Relaxed structures from a DFT study of these cases:
- RuO4 adsorbed on a full inhibitor layer of 1-hexyne (bound by BuCCH → C6H9* + ½ H2; 5.6 per nm²) on bare TiN(100)
- the reaction [C6H9]* + RuO4 → [C6H9]O2RuO2* at a full inhibitor layer of 1-hexyne (bound by BuCCH → C6H9* + ½ H2; 5.6 per nm²) on bare TiN(100)
- the reaction RuO4 → RuO4* (between the inhibitors) at a full inhibitor layer of 1-hexyne (bound by BuCCH → C6H9* + ½ H2; 5.6 per nm²) on bare TiN(100)
- the reaction RuO4 → RuO3* + O* at a full inhibitor layer of 1-hexyne (bound by BuCCH → C6H9* + ½ H2; 5.6 per nm²) on bare TiN(100)
- RuO4 adsorbed on a full inhibitor layer of 1-hexyne (bound by BuCCH → C6H9* + ½ H2; 5.6 per nm²), less one molecule per cell, on bare TiN(100)
- the reaction [C6H9]* + RuO4 → [C6H9]O2RuO2* at a full inhibitor layer of 1-hexyne (bound by BuCCH → C6H9* + ½ H2; 5.6 per nm²), less one molecule per cell, on bare TiN(100)
- the reaction RuO4 → RuO3* + O* at a full inhibitor layer of 1-hexyne (bound by BuCCH → C6H9* + ½ H2; 5.6 per nm²), less one molecule per cell, on bare TiN(100)

They can include metastable forms and reference structures, such as a clean host or a free molecule. Learned potentials proposed many of the starting structures, and made any amorphous part.

A slab (C54H81N80O4RuTi80), relaxed in r2SCAN+rVV10 with the first 80 atoms held:
300
Lattice="13.3585 0 0 0 13.3585 0 0 0 27.5" pbc="T T F"
N 0 0 6
N 6.679 0 6
Ti 4.676 0.668 6
Ti 11.355 0.668 6
N 2.672 1.336 6
N 9.351 1.336 6
Ti 0.668 2.004 6
Ti 7.347 2.004 6
N 5.343 2.672 6
N 12.023 2.672 6
Ti 3.34 3.34 6
Ti 10.019 3.34 6
N 1.336 4.008 6
N 8.015 4.008 6
Ti 6.011 4.676 6
Ti 12.691 4.676 6
N 4.008 5.343 6
N 10.687 5.343 6
Ti 2.004 6.011 6
Ti 8.683 6.011 6
N 0 6.679 6
N 6.679 6.679 6
Ti 4.676 7.347 6
Ti 11.355 7.347 6
N 2.672 8.015 6
N 9.351 8.015 6
Ti 0.668 8.683 6
Ti 7.347 8.683 6
N 5.343 9.351 6
N 12.023 9.351 6
Ti 3.34 10.019 6
Ti 10.019 10.019 6
N 1.336 10.687 6
N 8.015 10.687 6
Ti 6.011 11.355 6
Ti 12.691 11.355 6
N 4.008 12.023 6
N 10.687 12.023 6
Ti 2.004 12.691 6
Ti 8.683 12.691 6
Ti 0 0 8.112
Ti 6.679 0 8.112
N 4.676 0.668 8.112
N 11.355 0.668 8.112
Ti 2.672 1.336 8.112
Ti 9.351 1.336 8.112
N 0.668 2.004 8.112
N 7.347 2.004 8.112
Ti 5.343 2.672 8.112
Ti 12.023 2.672 8.112
N 3.34 3.34 8.112
N 10.019 3.34 8.112
Ti 1.336 4.008 8.112
Ti 8.015 4.008 8.112
N 6.011 4.676 8.112
N 12.691 4.676 8.112
Ti 4.008 5.343 8.112
Ti 10.687 5.343 8.112
N 2.004 6.011 8.112
N 8.683 6.011 8.112
Ti 0 6.679 8.112
Ti 6.679 6.679 8.112
N 4.676 7.347 8.112
N 11.355 7.347 8.112
Ti 2.672 8.015 8.112
Ti 9.351 8.015 8.112
N 0.668 8.683 8.112
N 7.347 8.683 8.112
Ti 5.343 9.351 8.112
Ti 12.023 9.351 8.112
N 3.34 10.019 8.112
N 10.019 10.019 8.112
Ti 1.336 10.687 8.112
Ti 8.015 10.687 8.112
N 6.011 11.355 8.112
N 12.691 11.355 8.112
Ti 4.008 12.023 8.112
Ti 10.687 12.023 8.112
N 2.004 12.691 8.112
N 8.683 12.691 8.112
N 6.681 0.002 10.246
N 13.356 0.002 10.245
Ti 4.684 0.668 10.232
Ti 11.353 0.675 10.229
N 2.673 1.341 10.25
Ti 0.661 2.008 10.23
Ti 7.344 2.008 10.232
N 12.022 2.675 10.249
Ti 3.337 3.334 10.235
Ti 10.02 3.343 10.233
N 8.016 4.009 10.249
Ti 6.014 4.681 10.235
Ti 12.691 4.682 10.236
Ti 2.012 6.013 10.236
Ti 8.682 6.012 10.233
Ti 4.67 7.342 10.236
Ti 11.351 7.351 10.234
N 9.349 8.015 10.244
Ti 0.657 8.648 10.229
Ti 7.342 8.686 10.232
N 12.022 9.353 10.245
Ti 3.372 10.008 10.232
Ti 10.016 10.013 10.228
Ti 6.007 11.363 10.231
Ti 12.658 11.366 10.221
N 4.005 12.024 10.25
N 10.679 12.025 10.246
Ti 2.013 12.722 10.222
Ti 8.686 12.694 10.23
N 9.348 1.341 10.251
N 5.343 2.676 10.252
N 1.336 4.01 10.254
N 4.008 5.34 10.251
N 10.686 5.346 10.253
N 0 6.673 10.251
N 6.679 6.682 10.254
N 2.671 8.017 10.252
N 5.348 9.35 10.252
N 1.336 10.685 10.251
N 8.013 10.69 10.251
Ti 13.351 0.002 12.248
Ti 1.334 10.683 12.231
N 4.692 0.673 12.306
N 11.342 0.661 12.3
Ti 9.348 1.345 12.255
N 0.683 2.004 12.311
N 7.339 1.999 12.313
Ti 5.341 2.678 12.258
N 3.328 3.322 12.315
N 10.035 3.343 12.318
Ti 1.337 4.009 12.26
N 6.024 4.681 12.317
N 12.68 4.658 12.313
Ti 10.685 5.346 12.258
N 2.015 6.012 12.322
N 8.677 6.008 12.318
Ti 6.679 6.689 12.262
N 4.665 7.334 12.314
N 11.362 7.353 12.311
Ti 2.674 8.017 12.264
N 7.367 8.688 12.301
Ti 12.018 9.363 12.25
N 10.009 10.018 12.31
Ti 8.012 10.693 12.254
N 6.003 11.35 12.31
N 12.703 11.356 12.31
Ti 4.003 12.034 12.259
N 1.984 12.669 12.299
N 8.69 12.698 12.307
N 0.665 8.69 12.352
N 3.335 10.028 12.365
Ti 6.676 0.016 12.528
Ti 2.662 1.333 12.506
Ti 12.021 2.682 12.529
Ti 8.011 4.024 12.528
Ti 4.006 5.352 12.529
Ti 13.351 6.694 12.516
Ti 9.347 8.033 12.524
Ti 5.342 9.37 12.517
Ti 10.671 12.037 12.508
C 2.783 0.891 14.523
C 4.087 5.043 14.55
C 0.011 6.419 14.543
C 5.545 9.075 14.53
C 10.795 11.865 14.544
C 12.166 2.369 14.552
C 8.127 3.792 14.555
C 9.419 7.864 14.553
C 6.784 13.134 14.552
H 13.102 9.325 14.858
H 2.023 8.079 14.998
H 0.569 10.887 15.048
H 2.819 9.677 15.135
C 3.002 0.155 15.485
C 12.428 1.698 15.549
C 5.736 8.412 15.547
C 11.383 11.305 15.466
C 7.07 12.46 15.541
C 8.364 3.163 15.585
C 4.259 4.353 15.553
C 0.179 5.843 15.616
C 9.585 7.296 15.63
C 0.103 10.052 15.6
C 2.332 8.872 15.693
H 7.781 10.654 16.236
H 3.728 11.714 16.25
H 13.256 13.323 16.313
H 9.109 1.427 16.419
H 4.856 2.546 16.376
H 3.087 8.443 16.352
C 12.252 10.597 16.379
H 6.473 6.698 16.454
C 1.138 9.382 16.481
H 0.701 4.106 16.603
H 10.179 5.578 16.608
C 3.258 12.639 16.613
C 12.73 0.853 16.687
C 4.454 3.511 16.714
C 5.906 7.597 16.731
C 7.438 11.611 16.652
C 8.642 2.36 16.757
C 0.392 5.129 16.856
C 9.788 6.571 16.864
H 11.725 9.766 16.859
H 9.372 12.503 16.947
H 0.661 8.557 17.018
H 11.789 0.48 17.114
H 4.919 7.236 17.05
H 2.302 12.334 17.06
H 7.691 2.063 17.22
H 3.474 3.282 17.156
H 1.478 10.085 17.246
H 12.596 11.246 17.193
H 6.545 11.371 17.243
H 5.13 0.113 17.266
H 10.5 3.279 17.344
H 2.384 5.847 17.274
H 8.816 6.393 17.343
H 1.198 1.764 17.368
H 6.363 4.278 17.354
H 12.792 5.025 17.383
H 11.718 7.366 17.397
H 7.601 8.607 17.595
C 8.53 12.181 17.566
C 4.15 13.246 17.703
C 0.22 1.5 17.788
C 9.54 3.024 17.808
C 5.372 4.106 17.789
C 1.427 5.757 17.801
C 10.734 7.247 17.865
C 6.595 8.304 17.903
H 3.724 0.841 18.029
H 9.355 10.264 18.021
H 13.11 2.436 18.108
H 9.086 3.966 18.134
H 4.989 5.085 18.089
H 1.121 6.775 18.061
H 10.369 8.254 18.093
H 6.048 9.222 18.142
H 8.149 13.067 18.084
H 4.606 11.316 18.537
C 9.003 11.144 18.574
H 10.237 1.186 18.67
H 5.86 2.219 18.698
H 0.825 12.98 18.659
H 1.944 3.929 18.809
H 11.168 5.421 18.909
H 7.167 6.477 18.885
H 10.974 11.986 18.9
C 4.289 12.305 18.891
C 0.393 0.575 18.987
C 9.763 2.113 19.008
C 5.476 3.198 19.007
C 1.593 4.934 19.071
C 6.666 7.419 19.139
C 10.855 6.443 19.151
H 8.152 10.804 19.175
O 2.625 9.241 19.322
H 3.305 12.154 19.347
H 12.765 0.325 19.394
H 8.789 1.818 19.42
H 4.47 3.014 19.403
H 5.648 7.148 19.442
O 0.003 10.149 19.408
H 0.61 4.795 19.54
C 10.111 11.653 19.483
H 6.26 12.953 19.534
H 3.529 5.739 19.624
H 9.863 6.349 19.611
H 2.253 1.433 19.703
H 11.584 3.055 19.723
H 7.365 3.979 19.736
H 12.836 7.119 19.707
C 5.256 12.817 19.948
H 8.407 8.362 20.028
C 1.258 1.18 20.083
C 10.604 2.753 20.102
C 6.357 3.775 20.106
C 2.544 5.578 20.07
C 11.833 7.062 20.137
H 9.77 12.497 20.089
H 10.465 10.874 20.161
H 4.927 0.423 20.344
C 7.384 8.09 20.301
H 2.17 6.549 20.401
H 11.54 8.081 20.402
Ru 1.381 9.795 20.352
H 0.813 2.099 20.472
H 10.117 3.647 20.502
H 5.948 4.716 20.482
H 6.866 9.005 20.6
H 5.327 12.123 20.786
H 1.388 0.483 20.912
H 10.769 2.064 20.932
H 6.445 3.088 20.949
H 2.677 4.953 20.956
H 11.904 6.483 21.059
H 7.433 7.435 21.173
O 1.891 11.207 21.154
O 1.007 8.582 21.483

A slab (C54H81N80O4RuTi80), relaxed in r2SCAN+rVV10 with the first 80 atoms held:
300
Lattice="13.3585 0 0 0 13.3585 0 0 0 27.5" pbc="T T F"
N 0 0 6
N 6.679 0 6
Ti 4.676 0.668 6
Ti 11.355 0.668 6
N 2.672 1.336 6
N 9.351 1.336 6
Ti 0.668 2.004 6
Ti 7.347 2.004 6
N 5.343 2.672 6
N 12.023 2.672 6
Ti 3.34 3.34 6
Ti 10.019 3.34 6
N 1.336 4.008 6
N 8.015 4.008 6
Ti 6.011 4.676 6
Ti 12.691 4.676 6
N 4.008 5.343 6
N 10.687 5.343 6
Ti 2.004 6.011 6
Ti 8.683 6.011 6
N 0 6.679 6
N 6.679 6.679 6
Ti 4.676 7.347 6
Ti 11.355 7.347 6
N 2.672 8.015 6
N 9.351 8.015 6
Ti 0.668 8.683 6
Ti 7.347 8.683 6
N 5.343 9.351 6
N 12.023 9.351 6
Ti 3.34 10.019 6
Ti 10.019 10.019 6
N 1.336 10.687 6
N 8.015 10.687 6
Ti 6.011 11.355 6
Ti 12.691 11.355 6
N 4.008 12.023 6
N 10.687 12.023 6
Ti 2.004 12.691 6
Ti 8.683 12.691 6
Ti 0 0 8.112
Ti 6.679 0 8.112
N 4.676 0.668 8.112
N 11.355 0.668 8.112
Ti 2.672 1.336 8.112
Ti 9.351 1.336 8.112
N 0.668 2.004 8.112
N 7.347 2.004 8.112
Ti 5.343 2.672 8.112
Ti 12.023 2.672 8.112
N 3.34 3.34 8.112
N 10.019 3.34 8.112
Ti 1.336 4.008 8.112
Ti 8.015 4.008 8.112
N 6.011 4.676 8.112
N 12.691 4.676 8.112
Ti 4.008 5.343 8.112
Ti 10.687 5.343 8.112
N 2.004 6.011 8.112
N 8.683 6.011 8.112
Ti 0 6.679 8.112
Ti 6.679 6.679 8.112
N 4.676 7.347 8.112
N 11.355 7.347 8.112
Ti 2.672 8.015 8.112
Ti 9.351 8.015 8.112
N 0.668 8.683 8.112
N 7.347 8.683 8.112
Ti 5.343 9.351 8.112
Ti 12.023 9.351 8.112
N 3.34 10.019 8.112
N 10.019 10.019 8.112
Ti 1.336 10.687 8.112
Ti 8.015 10.687 8.112
N 6.011 11.355 8.112
N 12.691 11.355 8.112
Ti 4.008 12.023 8.112
Ti 10.687 12.023 8.112
N 2.004 12.691 8.112
N 8.683 12.691 8.112
N 6.68 0.002 10.243
N 13.357 0.001 10.249
Ti 4.682 0.668 10.232
Ti 11.356 0.677 10.228
N 2.672 1.339 10.249
Ti 0.662 2.006 10.234
Ti 7.344 2.008 10.23
N 12.024 2.677 10.248
Ti 3.337 3.332 10.236
Ti 10.022 3.344 10.232
N 8.016 4.009 10.247
Ti 6.013 4.678 10.232
Ti 12.692 4.682 10.239
N 4.009 5.339 10.248
Ti 2.01 6.009 10.233
Ti 8.683 6.013 10.233
N -0.001 6.674 10.249
Ti 4.674 7.341 10.232
Ti 11.351 7.35 10.236
N 2.672 8.015 10.247
N 9.349 8.016 10.246
Ti 0.657 8.653 10.228
Ti 7.342 8.687 10.236
N 5.347 9.349 10.247
N 12.022 9.354 10.247
Ti 3.368 10.01 10.231
Ti 10.016 10.014 10.23
Ti 6.009 11.36 10.23
Ti 12.665 11.365 10.232
N 4.006 12.024 10.246
N 10.682 12.026 10.244
Ti 2.011 12.719 10.227
Ti 8.685 12.694 10.225
N 9.349 1.342 10.25
N 5.343 2.674 10.251
N 1.335 4.008 10.254
N 10.687 5.346 10.254
N 6.68 6.681 10.252
N 1.336 10.686 10.256
N 8.013 10.69 10.251
Ti 2.678 8.004 12.249
Ti 12.017 9.364 12.248
Ti 4.013 12.034 12.25
Ti 13.352 -0.001 12.252
N 4.694 0.669 12.304
N 11.347 0.669 12.299
Ti 9.347 1.347 12.254
N 0.681 2.003 12.323
N 7.339 1.996 12.314
Ti 5.339 2.672 12.257
N 3.33 3.322 12.314
N 10.03 3.345 12.314
Ti 1.34 4.007 12.259
N 6.023 4.678 12.311
N 12.688 4.676 12.34
Ti 10.685 5.347 12.259
N 2.019 6.006 12.313
N 8.677 6.007 12.316
Ti 6.68 6.687 12.259
N 4.669 7.331 12.312
N 11.362 7.352 12.325
N 0.667 8.691 12.319
N 7.351 8.691 12.319
N 3.337 10.023 12.338
N 10.011 10.019 12.312
Ti 1.347 10.683 12.264
Ti 8.009 10.692 12.257
N 6.003 11.347 12.31
N 1.993 12.677 12.316
N 8.677 12.703 12.28
N 12.692 11.357 12.351
Ti 6.686 0.012 12.527
Ti 2.658 1.326 12.524
Ti 12.017 2.678 12.537
Ti 8.009 4.023 12.522
Ti 4.01 5.349 12.529
Ti 13.357 6.692 12.531
Ti 9.349 8.033 12.525
Ti 5.335 9.366 12.525
Ti 10.665 12.048 12.506
H 1.265 9.856 14.392
C 8.085 3.807 14.548
C 10.518 12.043 14.526
C 6.826 13.1 14.549
C 2.843 0.992 14.55
C 12.082 2.447 14.558
C 4.101 5.064 14.553
C 0.214 6.732 14.558
C 9.348 7.89 14.554
C 5.325 9.15 14.558
H 2.244 11.344 14.77
C 1.585 10.568 15.175
H 13.266 11.916 15.193
H 12.462 9.486 15.335
C 3.283 0.45 15.564
C 8.285 3.203 15.6
C 4.277 4.393 15.568
C 10.798 11.499 15.589
C 7.07 12.468 15.577
C 12.278 1.997 15.685
C 0.629 6.757 15.714
C 9.296 7.391 15.675
C 5.26 8.597 15.654
H 2.189 9.954 15.85
C 0.366 11.168 15.851
C 12.68 10.12 16.206
H 5.058 2.669 16.407
H 7.841 10.752 16.442
H 9.15 1.577 16.537
H 3.962 12.101 16.55
C 4.483 3.549 16.727
C 11.356 10.746 16.686
C 3.87 13.182 16.732
H 4.902 0.187 16.828
C 8.531 2.443 16.805
H 4.369 7.138 16.818
H 0.675 11.698 16.758
C 7.334 11.674 16.759
H 13.182 0.59 16.921
H 8.35 6.064 16.941
C 5.138 7.914 16.924
C 12.546 1.481 17.008
C 9.198 6.762 16.972
H 13.064 9.445 16.974
H 10.663 9.958 16.995
H 3.51 3.162 17.057
H 10.088 6.142 17.138
C 1.086 6.77 17.087
H 6.073 7.377 17.135
H 7.58 2.026 17.161
H 1.82 5.962 17.22
H 6.375 11.355 17.188
H 1.619 7.709 17.292
H 9.112 12.712 17.392
H 11.61 1.131 17.465
H 0.814 2.812 17.479
H 10.178 3.594 17.579
H 6.18 4.577 17.57
H 11.531 11.385 17.56
C 8.174 12.367 17.84
C 13.23 2.493 17.941
C 9.207 3.229 17.934
C 5.199 4.219 17.905
H 12.764 5.688 17.897
H 8.182 8.402 17.94
H 3.885 9.399 17.874
C 3.124 0.053 18.05
H 12.605 3.39 18.02
H 12.601 7.436 17.998
H 2.109 13.005 17.977
C 13.312 6.611 18.113
C 9.028 7.736 18.143
C 4.791 8.83 18.106
H 3.018 1.129 18.224
H 8.609 4.115 18.17
H 4.635 5.102 18.224
H 9.919 8.368 18.222
H 5.598 9.558 18.245
H 7.646 13.259 18.196
H 8.946 10.528 18.63
O 1.469 9.915 18.687
H 5.912 2.373 18.75
H 9.961 1.487 18.947
C 8.468 11.436 19.009
C 5.357 3.261 19.079
H 3.871 11.677 19.066
H 0.71 0.985 19.213
C 9.385 2.387 19.189
C 3.853 12.762 19.219
H 4.901 13.093 19.218
C 0.13 1.903 19.319
H 3.764 7.333 19.253
O 13.198 12.095 19.271
H 4.368 2.9 19.384
H 7.916 6.383 19.388
C 4.584 8.048 19.396
H 8.404 2.032 19.526
C 0.482 6.584 19.541
C 8.815 7.009 19.462
O 12.164 9.536 19.482
H 7.521 11.115 19.462
H 1.191 5.755 19.645
H 9.655 6.325 19.63
H 5.481 7.451 19.605
H 10.324 12.366 19.639
H 1.056 7.498 19.729
Ru 0.213 10.482 19.708
H 12.537 1.594 19.767
H 1.806 3.183 19.818
H 11.049 3.513 19.994
H 7.061 4.24 19.998
C 9.362 12.068 20.066
C 0.851 2.865 20.249
C 10.069 3.151 20.312
C 6.059 3.899 20.269
H 0.259 3.764 20.433
H 12.133 5.549 20.39
H 3.347 9.512 20.407
H 12.052 7.308 20.515
H 7.831 8.636 20.505
H 8.899 12.958 20.498
H 9.479 4.019 20.616
H 5.501 4.767 20.631
C 12.726 6.451 20.568
C 8.688 7.968 20.636
C 4.271 8.954 20.579
H 2.164 12.791 20.584
C 3.216 13.086 20.563
H 9.583 8.589 20.726
H 5.074 9.679 20.738
H 3.259 0.801 20.765
H 9.569 11.368 20.878
H 6.161 3.198 21.1
H 1.062 2.401 21.215
H 10.219 2.523 21.193
O 0.728 10.398 21.326
H 3.72 12.567 21.381
H 4.151 8.384 21.501
H 13.12 6.396 21.584
H 8.553 7.433 21.578

A slab (C54H81N80Ti80), relaxed in r2SCAN+rVV10 with the first 80 atoms held:
295
Lattice="13.3585 0 0 0 13.3585 0 0 0 27.5" pbc="T T F"
N 0 0 6
N 6.679 0 6
Ti 4.676 0.668 6
Ti 11.355 0.668 6
N 2.672 1.336 6
N 9.351 1.336 6
Ti 0.668 2.004 6
Ti 7.347 2.004 6
N 5.343 2.672 6
N 12.023 2.672 6
Ti 3.34 3.34 6
Ti 10.019 3.34 6
N 1.336 4.008 6
N 8.015 4.008 6
Ti 6.011 4.676 6
Ti 12.691 4.676 6
N 4.008 5.343 6
N 10.687 5.343 6
Ti 2.004 6.011 6
Ti 8.683 6.011 6
N 0 6.679 6
N 6.679 6.679 6
Ti 4.676 7.347 6
Ti 11.355 7.347 6
N 2.672 8.015 6
N 9.351 8.015 6
Ti 0.668 8.683 6
Ti 7.347 8.683 6
N 5.343 9.351 6
N 12.023 9.351 6
Ti 3.34 10.019 6
Ti 10.019 10.019 6
N 1.336 10.687 6
N 8.015 10.687 6
Ti 6.011 11.355 6
Ti 12.691 11.355 6
N 4.008 12.023 6
N 10.687 12.023 6
Ti 2.004 12.691 6
Ti 8.683 12.691 6
Ti 0 0 8.112
Ti 6.679 0 8.112
N 4.676 0.668 8.112
N 11.355 0.668 8.112
Ti 2.672 1.336 8.112
Ti 9.351 1.336 8.112
N 0.668 2.004 8.112
N 7.347 2.004 8.112
Ti 5.343 2.672 8.112
Ti 12.023 2.672 8.112
N 3.34 3.34 8.112
N 10.019 3.34 8.112
Ti 1.336 4.008 8.112
Ti 8.015 4.008 8.112
N 6.011 4.676 8.112
N 12.691 4.676 8.112
Ti 4.008 5.343 8.112
Ti 10.687 5.343 8.112
N 2.004 6.011 8.112
N 8.683 6.011 8.112
Ti 0 6.679 8.112
Ti 6.679 6.679 8.112
N 4.676 7.347 8.112
N 11.355 7.347 8.112
Ti 2.672 8.015 8.112
Ti 9.351 8.015 8.112
N 0.668 8.683 8.112
N 7.347 8.683 8.112
Ti 5.343 9.351 8.112
Ti 12.023 9.351 8.112
N 3.34 10.019 8.112
N 10.019 10.019 8.112
Ti 1.336 10.687 8.112
Ti 8.015 10.687 8.112
N 6.011 11.355 8.112
N 12.691 11.355 8.112
Ti 4.008 12.023 8.112
Ti 10.687 12.023 8.112
N 2.004 12.691 8.112
N 8.683 12.691 8.112
N 6.682 0.001 10.244
N 13.356 0.001 10.247
Ti 4.682 0.669 10.229
Ti 11.356 0.676 10.231
N 2.673 1.339 10.25
Ti 0.663 2.005 10.233
Ti 7.345 2.008 10.23
N 12.024 2.676 10.248
Ti 3.336 3.333 10.236
Ti 10.022 3.342 10.231
N 8.016 4.009 10.248
Ti 6.013 4.678 10.232
Ti 12.692 4.682 10.238
Ti 2.01 6.009 10.236
Ti 8.683 6.013 10.233
N -0.001 6.674 10.249
Ti 4.673 7.34 10.233
Ti 11.349 7.351 10.234
N 2.672 8.014 10.247
N 9.347 8.017 10.248
Ti 0.658 8.654 10.229
Ti 7.341 8.687 10.237
N 5.346 9.349 10.249
N 12.022 9.353 10.247
Ti 3.366 10.01 10.229
Ti 10.015 10.014 10.232
Ti 6.01 11.358 10.229
Ti 12.663 11.364 10.233
N 4.007 12.024 10.244
N 10.682 12.025 10.245
Ti 2.011 12.718 10.225
Ti 8.689 12.692 10.228
N 9.35 1.34 10.251
N 5.343 2.675 10.251
N 1.335 4.007 10.254
N 4.007 5.339 10.252
N 10.686 5.346 10.253
N 6.68 6.681 10.252
N 1.335 10.687 10.251
N 8.013 10.689 10.253
Ti 13.352 0.002 12.249
Ti 12.019 9.357 12.248
Ti 4.014 12.034 12.246
N 4.696 0.668 12.301
N 11.35 0.673 12.316
Ti 9.35 1.344 12.256
N 0.686 1.997 12.316
N 7.338 1.995 12.316
Ti 5.338 2.673 12.257
N 3.328 3.321 12.315
N 10.035 3.341 12.312
Ti 1.337 4.003 12.261
N 6.027 4.677 12.311
N 12.689 4.681 12.335
Ti 10.685 5.347 12.258
N 2.014 6.007 12.333
N 8.678 6.006 12.317
Ti 6.681 6.685 12.258
N 4.669 7.328 12.311
N 11.351 7.353 12.324
Ti 2.677 8.009 12.252
N 0.672 8.697 12.323
N 7.338 8.693 12.324
N 3.329 10.027 12.328
N 10.013 10.019 12.323
Ti 1.343 10.684 12.255
Ti 8.004 10.694 12.261
N 5.999 11.343 12.309
N 12.695 11.355 12.349
N 1.993 12.678 12.311
N 8.688 12.698 12.287
Ti 6.686 0.014 12.495
Ti 2.661 1.326 12.505
Ti 12.012 2.678 12.51
Ti 8.006 4.019 12.505
Ti 4.008 5.35 12.513
Ti 0.001 6.688 12.499
Ti 9.353 8.033 12.511
Ti 5.334 9.366 12.506
Ti 10.668 12.033 12.491
C 2.89 0.961 14.547
C 8.144 3.783 14.542
C 4.146 5.03 14.548
H 1.009 9.957 14.545
C 6.863 13.056 14.52
C 12.223 2.566 14.551
C 0.079 6.827 14.557
C 9.242 7.923 14.55
C 5.147 9.144 14.558
H 2.222 11.314 14.58
C 10.631 12.039 14.552
H 13.303 12.155 15.113
C 1.523 10.709 15.168
C 3.358 0.395 15.534
C 4.373 4.347 15.544
C 7.141 12.417 15.532
C 8.5 3.243 15.585
C 4.809 8.619 15.616
C 12.718 2.38 15.658
C 8.931 7.518 15.666
C 10.943 11.889 15.728
C 0.218 7.043 15.756
H 2.14 10.12 15.852
C 0.509 11.596 15.868
H 12.601 9.888 16.197
H 5.154 2.587 16.316
H 9.644 1.779 16.505
H 8.144 10.868 16.491
H 4.002 12.004 16.484
H 1.027 12.347 16.473
H 3.514 7.326 16.603
H 5.053 0.025 16.661
C 4.631 3.483 16.679
C 12.877 10.81 16.72
C 7.437 11.671 16.737
C 3.995 13.09 16.659
H 0.835 1.483 16.807
C 8.959 2.589 16.792
H 1.316 3.911 16.817
H 7.772 6.212 16.772
C 4.386 7.954 16.834
C 0.013 2.201 16.937
C 8.537 6.981 16.948
C 11.581 11.597 16.996
H 3.672 3.125 17.076
H 6.52 11.172 17.082
C 0.354 7.31 17.173
H 5.169 7.254 17.152
H 8.109 2.107 17.293
H 10.526 3.984 17.266
H 0.904 8.251 17.313
H 6.43 4.41 17.411
H 9.391 6.457 17.395
H 11.718 8.11 17.392
C 0.581 3.502 17.521
H 7.195 8.585 17.491
H 11.809 12.528 17.534
H 8.965 12.963 17.527
H 13.139 4.247 17.591
H 0.971 6.53 17.634
H 10.919 11.012 17.647
H 12.675 1.752 17.658
H 3.28 9.614 17.662
H 13.339 10.517 17.671
C 9.667 3.529 17.772
C 5.452 4.115 17.807
H 11.868 6.433 17.869
C 12.372 7.405 17.917
C 8.01 8.014 17.948
C 8.013 12.537 17.862
C 3.388 0.03 18.032
H 7.342 0.027 18.041
H 8.987 4.347 18.035
C 4.051 8.906 17.987
H 2.357 13.021 18.079
H 3.337 1.114 18.167
H 4.958 5.032 18.151
H 8.807 8.733 18.167
H 4.935 9.51 18.223
H 6.108 2.238 18.617
H 2.632 4.912 18.749
H 10.799 2.005 18.782
H 1.959 2.473 18.802
C 1.219 3.276 18.885
C 10.112 2.819 19.041
C 5.625 3.155 18.977
H 6.686 6.696 19.004
H 2.72 7.538 18.968
H 8.856 10.898 18.965
H 4.294 11.699 19.006
H 5.222 13.181 19.126
C 7.541 7.344 19.233
C 3.574 8.171 19.232
C 8.207 11.761 19.154
C 4.203 12.779 19.165
H 4.636 2.852 19.342
C 1.885 4.522 19.448
C 12.554 7.835 19.366
H 13.115 8.777 19.394
H 9.246 2.341 19.513
H 7.244 11.345 19.473
H 0.459 2.91 19.587
H 11.64 4.265 19.577
H 1.153 5.315 19.621
H 8.33 6.675 19.598
H 4.361 7.489 19.576
H 10.622 8.778 19.624
H 7.422 4.063 19.783
H 13.176 7.101 19.891
C 10.777 3.768 20.03
H 6.386 9.016 19.99
H 2.392 9.803 20.026
H 9.771 13.015 19.976
C 6.431 3.751 20.122
H 10.655 7.076 20.083
C 11.231 8.005 20.099
H 10.078 4.549 20.345
C 7.167 8.331 20.329
C 8.797 12.614 20.268
H 2.387 4.323 20.397
C 3.18 9.119 20.355
H 8.148 0.106 20.494
H 5.933 4.633 20.532
C 3.594 13.053 20.532
H 8.029 8.936 20.621
H 2.586 12.635 20.603
H 3.517 0.77 20.715
H 4.029 9.73 20.674
H 6.566 3.035 20.936
H 11.12 3.249 20.926
H 11.379 8.289 21.142
H 6.798 7.82 21.221
H 2.81 8.579 21.228
H 8.93 12.042 21.188
H 4.191 12.62 21.336
